Calculations on Mo thermal ALD on Mo(111) with MoO₂Cl₂ as the precursor and N₂H₄ as the co-reactant (doses: 10 Pa for 2 s then 100 Pa for 10 s, with 5 s purges) with a mean-field microkinetic model on optB88-vdW//rev-vdW-DF2 (worse than guessing on published processes) (remark: this model missed its lab check; saturation is unsure, as dense layers rebuild the surface; no growth of Mo, with solid MoO2 favoured; that may be false, as this functional puts deposition too far uphill) yield a net Mo deposition per ALD cycle at 300 °C of 0.00 atoms/nm² and a net Mo deposition per ALD cycle at 400 °C of 0.00 atoms/nm².
With a mean-field microkinetic model on r2SCAN+rVV10//rev-vdW-DF2 (worse than guessing on published processes), we obtain for thermal ALD of MoSi₂ on the Si-terminated (112) face of MoSi₂ in its tetragonal structure (MoCl₅ pulse, then Si₂Cl₆ pulse, then H₂ pulse) (doses: 10 Pa for 2 s then 100 Pa for 10 s then 100 Pa for 10 s, with 5 s purges) (remark: this model missed its lab check; some by-products' volatility is assumed; saturation is unsure, as dense layers rebuild the surface; no growth of MoSi2, with solid MoCl3 favoured; that may be false, as this functional puts deposition too far uphill; not yet steady) a net Mo deposition per ALD cycle at 100 °C of 0.00 atoms/nm² and a net Si deposition per ALD cycle at 100 °C of -0.0071 atoms/nm².
With a mean-field microkinetic model on RPBE//rev-vdW-DF2 (worse than guessing on published processes), we obtain for thermal-mode ALD of Mo₃Si, step 1 Mo(PF₃)₆, step 2 Si₂Cl₆, step 3 H₂, on the Si-terminated Mo₃Si(110) growth surface (doses: 10 Pa for 2 s then 100 Pa for 10 s then 100 Pa for 10 s, with 5 s purges) (remark: this model missed its lab check; no growth of Mo3Si; that may be false, as this functional puts deposition too far uphill) a net Mo deposition per ALD cycle at 100 °C of 0.00 atoms/nm², a net Si deposition per ALD cycle at 100 °C of 0.00 atoms/nm², a net Mo deposition per ALD cycle at 200 °C of 0.00 atoms/nm², a net Si deposition per ALD cycle at 200 °C of 0.00 atoms/nm², a net Mo deposition per ALD cycle at 300 °C of 0.00 atoms/nm² and a net Si deposition per ALD cycle at 300 °C of 0.00 atoms/nm².